Calculated properties

Formula & Space group & System & Functional & Remark & ²⁵Mg Fermi contact term a$_{iso}$ [MHz] & b(²⁵Mg) = (A∥ − a)/2 [MHz] \\
\hline
MgO & Fm$\bar{3}$m, #225 & vacancy-gallium pair ($\mathrm{V_{Mg}}$–$\mathrm{Ga_{Mg}}$), charge +1, spin 1, about C2v symmetry, nucleus: Mg with 6 O at 2.04 to 2.15 Å, 2.15 Å from the atom with the most spin, mean of 4 alike & r2SCAN on HSE06 geometries & the isotropic part lacks core polarization & 1.20 & -0.06 \\